1. MnFe4Si3 (manganese iron silicide) in Amm2: DFT-r2SCAN mean Bader charge (Mn) 0.53 e, mean Bader charge (Fe) 0.02 e, mean Bader charge (Si) -0.20 e